According to transition-state theory on rev-vdW-DF2//r2SCAN+rVV10 (no better than guessing on published processes), the initial uptake of (diisopropylamino)silane with no inhibitor on bare Ru(0001) versus amorphous SiO2 with 4.1 OH per nm² (precursor at 10 Pa) (remark: this method missed its lab check on sticking probabilities; first steps on ideal surfaces, not a film's selectivity; one patch of a glass that a learned potential made; the reference surface relaxed to a lower form; the slab has a lower form; this approach missed its lab check on selectivity; uptake on Ru(0001) may be too high) has an orders of magnitude by which uptake on Ru(0001) is faster than on SiO2 at 150 °C of 0.1, an orders of magnitude by which uptake on Ru(0001) is faster than on SiO2 at 250 °C of 1.0 and an orders of magnitude by which uptake on Ru(0001) is faster than on SiO2 at 350 °C of 1.9.